Simulation summary

gaseous MoCl5(AsH3)⁺, in loosely held pieces, cation of: (arsine)pentachloromolybdenum by ωB97M-V//ωB97X-D3(BJ) → spin multiplicity of the ground state 3
the reaction cyclo[CH(SiI2)CHCHCHCH]* → (Cp)* + SiI2* on Si-terminated C54-TiSi2(111) by optB88-vdW//rev-vdW-DF2 (remark: the same calculation in rev-vdW-DF2 missed its lab check) → activation energy from the adsorbed reactant 0.39 eV